DFT results

gas-phase dissociative ionization e⁻ + IrMeF3 → IrF3 + CH3⁺ + 2 e⁻ by ωB97M-V//ωB97X-D3(BJ) (remark: not checked against measurements; a ground state's spin is unsure) -> thermochemical threshold energy at 0 K 11.83 eV
the gas-phase ion-pair formation e⁻ + IrCl(PF3) → IrCl⁺ + PF3⁻ + e⁻ by B2GP-PLYP-D3(BJ)//ωB97X-D3(BJ) (remark: not checked against measurements) -> thermochemical threshold energy at 0 K 11.98 eV
dissociative electron attachment to gas-phase PbH2 yielding H⁻ and PbH by B2GP-PLYP-D3(BJ)//ωB97X-D3(BJ) (remark: not checked against measurements) -> thermochemical threshold energy at 0 K 1.56 eV
gas-phase dissociative electron attachment e⁻ + RhCp(cod) → RhCp⁻ + cod, cod: 1,5-cyclooctadiene by r2SCAN-D4//ωB97X-D3(BJ) (remark: not checked against measurements) -> thermochemical threshold energy at 0 K 3.14 eV
gas-phase dissociative electron attachment e⁻ + NiF(dmamp) → NiF + dmamp⁻, dmamp: 1-dimethylamino-2-methyl-2-propoxo by r2SCAN-D4//ωB97X-D3(BJ) (remark: not checked against measurements; an electronic state is unsure) -> thermochemical threshold energy at 0 K 2.99 eV
gas-phase ion-pair formation e⁻ + Ir(thd)(CO)2 → Ir(CO)2⁻ + thd⁺ (rearranged) + e⁻, thd: 2,2,6,6-tetramethyl-3,5-heptanedionato by r2SCAN-D4//ωB97X-D3(BJ) (remark: not checked against measurements) -> thermochemical threshold energy at 0 K 8.61 eV
dissociative electron attachment to gas-phase GeHI yielding I⁻ and GeH by PBE0-D3(BJ)//ωB97X-D3(BJ) (remark: not checked against measurements) -> thermochemical threshold energy at 0 K -0.09 eV
gas-phase dissociative ionization e⁻ + Rh(acac)(C4H6) → Rh(acac)⁺ + 1,3-C4H6 + 2 e⁻, acac: acetylacetonato, ligand: butadiene by ωB97M-V//ωB97X-D3(BJ) (remark: not checked against measurements) -> thermochemical threshold energy at 0 K 9.85 eV
TiF2⁺ formation from gas-phase TiHF2 (e⁻ + TiHF2 → TiF2⁺ + H + 2e⁻) by B2GP-PLYP-D3(BJ)//ωB97X-D3(BJ) (remark: not checked against measurements) -> thermochemical threshold energy at 0 K 10.57 eV
gas-phase dissociative ionization e⁻ + SnH3(OMe) → SnH3 + OCH3⁺ (rearranged) + 2 e⁻ by CCSD(T)//ωB97X-D3(BJ) (remark: not checked against measurements) -> thermochemical threshold energy at 0 K 10.50 eV
gas-phase dissociative ionization e⁻ + PH2(NEtMe) → PH2⁺ + NEtMe + 2 e⁻ by r2SCAN-D4//ωB97X-D3(BJ) (remark: not checked against measurements) -> thermochemical threshold energy at 0 K 12.60 eV
the gas-phase ion-pair formation e⁻ + SeBr2 → SeBr⁺ + Br⁻ + e⁻ by CCSD(T)//ωB97X-D3(BJ) (remark: not checked against measurements) -> thermochemical threshold energy at 0 K 7.80 eV
gas-phase dissociative ionization e⁻ + TaMeCl2 → TaMeCl⁺ + Cl + 2 e⁻ by B2GP-PLYP-D3(BJ)//ωB97X-D3(BJ) (remark: not checked against measurements; a ground state's spin is unsure) -> thermochemical threshold energy at 0 K 12.09 eV
e + TaI → Ta+ + I- + e (ion-pair production, gas phase) by ωB97M-V//ωB97X-D3(BJ) (remark: not checked against measurements; a ground state's spin is unsure; an atom's spin-orbit lowering may be too small) -> thermochemical threshold energy at 0 K 6.96 eV
gas-phase ion-pair formation e⁻ + AlMe2(dmp) → AlMe2⁻ + dmp⁺ (rearranged) + e⁻, dmp: 3-dimethylaminopropyl by ωB97M-V//ωB97X-D3(BJ) (remark: not checked against measurements) -> thermochemical threshold energy at 0 K 8.50 eV
Ca(allyl)(g) + e⁻ → Ca(g) + allyl⁻(g) by B2GP-PLYP-D3(BJ)//ωB97X-D3(BJ) (remark: not checked against measurements) -> thermochemical threshold energy at 0 K 1.00 eV